DFT (r2SCAN) run on zinc-blende ZnS (F-43m), Ag on Zn's site next to a vacancy of Zn, charge -1 (remark: such values missed their lab check, which had only other elements) finished: initial-state S 2p core-level binding energy shift relative to the pristine crystal for an atom 1.7 Å from the defect center = 0.43 eV, initial-state S 2p core-level shift (CLS) in binding energy vs. pristine bulk, mean over 2 atoms 2.9 Å from the defect centre = -1.34 eV, initial-state S 2p core-level shift (CLS) in binding energy vs. pristine bulk, mean over 2 atoms 3.1 Å from the defect centre = -0.81 eV, initial-state Zn 2p core-level shift (CLS) in binding energy vs. pristine bulk, mean over 2 atoms 3.3 Å from the defect centre = -0.79 eV, initial-state S 2p core-level binding energy shift relative to the pristine crystal for an atom 3.3 Å from the defect center = 0.41 eV, initial-state S 2p core-level binding energy shift relative to the pristine crystal for an atom 4.1 Å from the defect center = -0.61 eV
PBEsol ΔSCF on r2SCAN+rVV10 geometries run on O(2×1)/Mo(110) with threefold-hollow adsorption at θ_O = 0.5, surface Mo atom (bonded to O and 10 Mo, and to C and O of the adsorbate; 1.1 Å below the adsorbate-free surface's top heavy atom; one of 3 alike) beside intact adsorbed tricarbonyl(1,3-cyclohexadiene)ruthenium, coverage 0.89 per nm² (remark: its lab check passed, but had no case like this; a bond of the surface opens) finished: binding energy of the Mo 3d5/2 photoemission line (zero at the Fermi level, calibrated using one measured line) = 228.12 eV, ΔE_B(Mo 3d5/2) relative to the substrate line = 0.22 eV